Pb₃S₂Te (P1̄, No. 2), neutral Pb vacancy (next to 3 S and 3 Te), 24-atom cell
functional: r²SCAN
mean outward shift of the defect site's first shell of neighbours: 0.052 Å
largest shift of a host atom: 0.216 Å

RbSn₂Br₅ (I4/mcm, No. 140)
functional: r²SCAN
formation energy: -1.27 eV/atom

Ba₃EuH₄Cl₄ (I4mm, No. 107)
functional: PBEsol
shear modulus (Hill average): 20.20 GPa
Young's modulus (Hill average): 51.57 GPa
highest zone-centre vibration of the computed cell: 911.3 cm⁻¹
largest spin moment on one atom: 6.750 μB
energy of mixing from EuHCl and BaHCl in the P4/nmm structure: 16.64 meV/atom
Poisson's ratio (Hill average): 0.277

NaHg (Cmcm, No. 63), (001) surface, 10.3 Å film
functional: PBEsol
density of states within about 0.2 eV of the Fermi level: 0.356 states/eV per atom

PtPdS4 (C2/m), Cl substituting for S (next to 2 Pd and 1 Pt), 1 in 24
functional: r2SCAN+D3(BJ)
lattice constant a: 11.18 Å
lattice constant b: 3.518 Å
lattice constant c: 6.090 Å
mean distance from the doped site to its 3 nearest neighbours: 2.548 Å
change in volume per atom: 0.337 %

VTa3NbC5 (R3m)
functional: PBEsol
density of states within about 0.4 eV of the Fermi level: 0.379 states/eV per atom
shear modulus (Hill average): 223.7 GPa
Young's modulus (Hill average): 547.9 GPa
elastic constant C11: 618.3 GPa
elastic constant C12: 167.2 GPa
elastic constant C13: 212.4 GPa

tritin octafluoride (P2₁/c, No. 14), Ge incorporated on the Sn sublattice (6-fold site), 1 in 12
functional: LDA
computed widest gap near the Fermi level: 3.181 eV
computed gap between filled and empty levels: 3.181 eV

MgCdSSe (P4/mmm), (110) surface, 8.2 Å film
functional: HISS
computed band gap: 1.07 eV